DFT results

Compound  Space group  Case  Functional  Remark  Result
K2Na2Mg3ZnP4  Fmm2  -  PBEsol  doubtful  static dielectric constant ε0 14.9
MgCd2ZnSe4  R3m  -  SevenNet-0 (machine-learned potential)  -  volume 27.6 Å^3/atom
cubic Zn3HgSe4  P-43m  -  PET-MAD-S 1.6+D3(BJ) (machine-learned potential)  -  Tr(κL)/3 at 300 K 2.483 W/m-K; average κL at 300 K (isotopically pure) 2.532 W/m-K
trigonal B4P3Sb  P3m1  -0.5% uniaxial strain parallel to [1-100]  r2SCAN  -  volume 13.1 Å^3/atom